Calculated properties

Hf2MoN4Zr (space group Pmmm, No. 47) was studied in LDA, where its density of states within about 0.2 eV of the Fermi level equals 0.407 states/eV per atom.
Au2BaCu3 (space group P6/mmm, No. 191) was studied in HSE06, where its density of states within about 0.2 eV of the Fermi level equals 0.379 states/eV per atom.